Computed values

We ran HSE06 on Al2O3 on Si(001) with a SiO2 interlayer (interface 4, the lower (001) face of Si against SiO2) (remark: one small model of the interface; this method missed its lab check) and found that its valence band edge of Si relative to that of amorphous SiO2 is 3.66 eV and its conduction band offset, E_C(a-SiO2) − E_C(Si) is 2.69 eV.
We ran TASK on a stack of HfO2/nitrided SiO2 on Si(001) (interface 3, the second interface of SiO2 with HfO2) (remark: one small model of the interface; the same calculation in HSE06 missed its lab check) and found that its valence band maximum of amorphous SiO2 relative to that of amorphous HfO2 is -0.60 eV and its conduction band edge offset between amorphous SiO2 and amorphous HfO2 (positive when the SiO2 edge is lower) is -2.58 eV.
When a stack of amorphous HfO2 on monolayer WS2 (interface 1) is calculated with HSE06+D3(BJ) (remark: one small model of the interface; this method missed its lab check), the valence band offset (VBM of monolayer WS2 less that of amorphous HfO2) is 1.26 eV and the conduction band offset (CBM of amorphous HfO2 less that of monolayer WS2) is 2.23 eV.
When a stack of h-BN on monolayer WSe2 (interface number 1) is calculated with TASK (remark: the same calculation in HSE06 missed its lab check), the valence band offset (VBM of monolayer WSe2 less that of h-BN) is 1.32 eV and the conduction band offset (CBM of h-BN less that of monolayer WSe2) is 3.07 eV.
When a stack of SiO2 on relaxed Si0.5Ge0.5(001) (interface number 2) is calculated with TASK (remark: one small model of the interface; the alloy is an ordered stand-in; the same calculation in HSE06 missed its lab check), the ΔE_v (Si0.5Ge0.5 VBM − a-SiO2 VBM) is 4.02 eV and the electron barrier height from the Si0.5Ge0.5 CBM to the amorphous SiO2 CBM is 3.58 eV.
When a stack of SiO2 on 4H-SiC(1-100) (interface 2) is calculated with r²SCAN (remark: one small model of the interface; the same calculation in HSE06 missed its lab check), the valence band offset (VBM of 4H-SiC less that of amorphous SiO2) is 2.07 eV and the conduction band offset (CBM of amorphous SiO2 less that of 4H-SiC) is 1.68 eV.
We ran HSE06 on r²SCAN+rVV10 geometries on a HfSe2/CuInP2Se6 heterostructure (monolayer on polar monolayer) (√3×√3-on-1×1 heterostructure, rotation angle θ = 30°, misfit strain in the polar layer, which is polarized away from the HfSe2 on its Cu-free side) (remark: not checked against measurements) and found that its valence-band offset ΔE_v (HfSe2 minus polar layer) is 0.426 eV, its valence band maximum of HfSe2 relative to the vacuum level below the polar layer is -5.718 eV, its conduction band offset ΔE_c (HfSe2 minus polar layer) is -0.266 eV and its conduction-band minimum (CBM) energy of HfSe2, with the vacuum level below the polar layer set to zero is -4.437 eV.
When a van der Waals heterostructure of monolayer MoS2 on polar monolayer Al2Se3 (α-In2Se3 structure) (2×2 MoS2 on the octahedral side of a √3×√3 polar layer strained to match, 30° twist, P away from MoS2) is calculated with rev-vdW-DF2 with spin-orbit coupling (remark: not checked against measurements), the valence-band offset ΔE_v (MoS2 minus polar layer) is 0.244 eV, the valence band maximum of MoS2 relative to the vacuum level below the polar layer is -4.203 eV, the conduction band offset ΔE_c (MoS2 minus polar layer) is 0.600 eV and the conduction-band minimum (CBM) energy of MoS2, with the vacuum level below the polar layer set to zero is -2.522 eV.
When a stack of Al2O3 on Al0.25Ga0.75N(0001) (IF1, Al0.25Ga0.75N(0001) Ga-face/Al2O3) is calculated with HSE06 (remark: one small model of the interface; this method missed its lab check), the ΔE_v (Al0.25Ga0.75N VBM − a-Al2O3 VBM) is 0.23 eV and the electron barrier height from the Al0.25Ga0.75N CBM to the amorphous Al2O3 CBM is 1.50 eV.
We ran r²SCAN on the HfO2/Si(001) system (interface 1, the upper (001) face of Si against HfO2) (remark: one small model of the interface; the same calculation in HSE06 missed its lab check) and found that its valence band edge of Si relative to that of amorphous HfO2 is 1.66 eV and its conduction band offset, E_C(a-HfO2) − E_C(Si) is 2.02 eV.
We ran rev-vdW-DF2 with spin-orbit coupling on monolayer WS2 on a polar monolayer of CuGaP2Se6 (2×2 on 1×1 cells, the polar layer strained to fit, the polar layer's dipole away from WS2, which lies on its side without the Cu) (remark: not checked against measurements) and found that its valence-band offset ΔE_v (WS2 minus polar layer) is 0.092 eV, its valence band maximum of WS2 relative to the vacuum level below the polar layer is -5.386 eV, its conduction band offset ΔE_c (WS2 minus polar layer) is 0.885 eV and its conduction-band minimum (CBM) energy of WS2, with the vacuum level below the polar layer set to zero is -3.772 eV.
We ran r²SCAN+rVV10 on a van der Waals heterostructure of monolayer PtSe2 on polar monolayer Ga2S3 (α-In2Se3 structure) (PtSe2 (1×1) on the four-coordinate face of the polar monolayer (1×1), the latter strained to match and polarized toward the interface) (remark: not checked against measurements) and found that its valence-band offset ΔE_v (PtSe2 minus polar layer) is 0.012 eV, its valence band maximum of PtSe2 relative to the vacuum level below the polar layer is -7.292 eV, its conduction band offset ΔE_c (PtSe2 minus polar layer) is -0.456 eV and its conduction-band minimum (CBM) energy of PtSe2, with the vacuum level below the polar layer set to zero is -5.702 eV.
We ran rev-vdW-DF2 on a BN/CuBiP2Se6 heterostructure (monolayer on polar monolayer) (√7×√7-on-1×1 heterostructure, rotation angle θ = 19°, misfit strain in the polar layer, which is polarized away from the BN on its Cu-free side) (remark: not checked against measurements) and found that its valence-band offset ΔE_v (BN minus polar layer) is -0.173 eV, its valence band maximum of BN relative to the vacuum level below the polar layer is -5.895 eV, its conduction band offset ΔE_c (BN minus polar layer) is 3.382 eV and its conduction-band minimum (CBM) energy of BN, with the vacuum level below the polar layer set to zero is -1.192 eV.
We ran HISS on an a-Hf0.5Zr0.5O2 film on a-SiO2 (interface number 1) (remark: one small model of the interface; the same calculation in HSE06 missed its lab check) and found that its valence band maximum of amorphous Hf0.5Zr0.5O2 relative to that of amorphous SiO2 is 0.89 eV and its conduction band edge offset between amorphous Hf0.5Zr0.5O2 and amorphous SiO2 (positive when the Hf0.5Zr0.5O2 edge is lower) is 1.55 eV.
When a stack of amorphous HfO2 on amorphous Al2O3 (interface 2) is calculated with HSE06 (remark: one small model of the interface; this method missed its lab check), the valence band maximum of amorphous HfO2 relative to that of amorphous Al2O3 is -0.24 eV and the conduction band edge offset between amorphous HfO2 and amorphous Al2O3 (positive when the HfO2 edge is lower) is 0.13 eV.
We ran r²SCAN on the Si2N2O/Si(001) system (interface number 1) (remark: one small model of the interface; the same calculation in HSE06 missed its lab check) and found that its valence band edge of Si relative to that of amorphous Si2N2O is 1.14 eV and its conduction band offset, E_C(a-Si2N2O) − E_C(Si) is 2.17 eV.
When a stack of amorphous HfO2 on monolayer WSe2 (interface 2) is calculated with HISS (remark: one small model of the interface; the same calculation in HSE06 missed its lab check), the valence band offset (VBM of monolayer WSe2 less that of amorphous HfO2) is 2.80 eV and the conduction band offset (CBM of amorphous HfO2 less that of monolayer WSe2) is 1.74 eV.
When a stack of SiO2 on diamond(111) (interface 2) is calculated with HISS (remark: one small model of the interface; the same calculation in HSE06 missed its lab check), the valence band offset (VBM of diamond less that of amorphous SiO2) is 3.70 eV and the conduction band offset (CBM of amorphous SiO2 less that of diamond) is -1.17 eV.
When the Al2O3/Si(001) system (interface 1, the upper (001) face of Si against Al2O3) is calculated with r²SCAN (remark: one small model of the interface; the same calculation in HSE06 missed its lab check), the valence band edge of Si relative to that of amorphous Al2O3 is 1.59 eV and the conduction band offset, E_C(a-Al2O3) − E_C(Si) is 2.03 eV.
We ran HISS on a stack of nitrided SiO2 on Si(110) (interface number 2) (remark: one small model of the interface; the same calculation in HSE06 missed its lab check) and found that its valence band edge of Si relative to that of amorphous SiO2 is 4.14 eV and its conduction band offset, E_C(a-SiO2) − E_C(Si) is 2.99 eV.
We ran HSE06 on a stack of amorphous Al2O3 on bixbyite In2O3(001) (interface number 1) (remark: one small model of the interface; this method missed its lab check) and found that its valence band offset (VBM of bixbyite In2O3 less that of amorphous Al2O3) is 0.18 eV and its conduction band offset (CBM of amorphous Al2O3 less that of bixbyite In2O3) is 2.66 eV.
We ran r²SCAN on a stack of amorphous Al2O3 on β-Ga2O3(-201) (interface number 1) (remark: one small model of the interface; the same calculation in HSE06 missed its lab check) and found that its valence band offset (VBM of β-Ga2O3 less that of amorphous Al2O3) is -0.67 eV and its conduction band offset (CBM of amorphous Al2O3 less that of β-Ga2O3) is 2.03 eV.
When a GaS/α-In2Se3 heterostructure (monolayer on polar monolayer) (2×2 GaS on the octahedral side of a √3×√3 polar layer strained to match, 30° twist, P away from GaS) is calculated with HSE06 on r²SCAN+rVV10 geometries (remark: not checked against measurements), the valence-band offset ΔE_v (GaS minus polar layer) is 0.319 eV, the valence band maximum of GaS relative to the vacuum level below the polar layer is -5.431 eV, the conduction band offset ΔE_c (GaS minus polar layer) is 1.959 eV and the conduction-band minimum (CBM) energy of GaS, with the vacuum level below the polar layer set to zero is -2.307 eV.
We ran TASK on a stack of amorphous Al2O3 on monolayer MoS2 (interface number 2) (remark: one small model of the interface; the same calculation in HSE06 missed its lab check) and found that its valence band offset (VBM of monolayer MoS2 less that of amorphous Al2O3) is 0.59 eV and its conduction band offset (CBM of amorphous Al2O3 less that of monolayer MoS2) is 3.77 eV.
When a van der Waals heterostructure of monolayer SnS2 on polar monolayer Ga2Se3 (α-In2Se3 structure) (1×1 stacked on 1×1, lattice mismatch accommodated by straining the polar layer, polarized away from SnS2 with its sixfold-coordinated side in contact) is calculated with r²SCAN+rVV10 (remark: not checked against measurements), the valence-band offset ΔE_v (SnS2 minus polar layer) is -1.002 eV, the valence band maximum of SnS2 relative to the vacuum level below the polar layer is -5.724 eV, the conduction band offset ΔE_c (SnS2 minus polar layer) is -0.378 eV and the conduction-band minimum (CBM) energy of SnS2, with the vacuum level below the polar layer set to zero is -3.770 eV.
We ran rev-vdW-DF2 on a PtSe2/CuInP2Se6 heterostructure (monolayer on polar monolayer) (polar layer strained into a √3×√3 on 1×1 coincidence cell at 30° rotation, with both its copper side and its dipole facing PtSe2) (remark: not checked against measurements) and found that its valence-band offset ΔE_v (PtSe2 minus polar layer) is 0.008 eV, its valence band maximum of PtSe2 relative to the vacuum level below the polar layer is -5.874 eV, its conduction band offset ΔE_c (PtSe2 minus polar layer) is 0.196 eV and its conduction-band minimum (CBM) energy of PtSe2, with the vacuum level below the polar layer set to zero is -4.624 eV.
We ran TASK on the HfO2/Ge(001) system (interface 1, the upper (001) face of Ge against HfO2) (remark: one small model of the interface; the same calculation in HSE06 missed its lab check) and found that its valence band edge of Ge relative to that of amorphous HfO2 is 1.47 eV and its conduction band offset, E_C(a-HfO2) − E_C(Ge) is 3.13 eV.
When ZrO2 on Si(001) with a SiO2 interlayer (interface 1, the upper (001) face of Si against SiO2) is calculated with HSE06 (remark: one small model of the interface; this method missed its lab check), the valence band edge of Si relative to that of amorphous SiO2 is 3.96 eV and the conduction band offset, E_C(a-SiO2) − E_C(Si) is 2.38 eV.
When a stack of Al2O3 on In-terminated InAs(001) (interface 2, the lower cation-terminated (001) face of InAs against Al2O3) is calculated with HISS (remark: one small model of the interface; the same calculation in HSE06 missed its lab check), the ΔE_v (InAs VBM − a-Al2O3 VBM) is 2.34 eV and the electron barrier height from the InAs CBM to the amorphous Al2O3 CBM is 3.62 eV.
When an a-HfO2 film on a-InGaZn4O7 (interface number 1) is calculated with HSE06 (remark: one small model of the interface; this method missed its lab check), the valence band maximum of amorphous InGaZn4O7 relative to that of amorphous HfO2 is -0.30 eV and the conduction band edge offset between amorphous InGaZn4O7 and amorphous HfO2 (positive when the InGaZn4O7 edge is lower) is 3.38 eV.
We ran TASK on a stack of SiO2 on Si0.75Ge0.25(110) strained to Si (interface number 1) (remark: one small model of the interface; the same calculation in HSE06 missed its lab check) and found that its ΔE_v (Si0.75Ge0.25 VBM − a-SiO2 VBM) is 3.56 eV and its electron barrier height from the Si0.75Ge0.25 CBM to the amorphous SiO2 CBM is 4.12 eV.
We ran HSE06 on a stack of Al2O3 on In-terminated InP(001) (interface 2, the lower cation-terminated (001) face of InP against Al2O3) (remark: one small model of the interface; this method missed its lab check) and found that its ΔE_v (InP VBM − a-Al2O3 VBM) is 1.31 eV and its electron barrier height from the InP CBM to the amorphous Al2O3 CBM is 2.81 eV.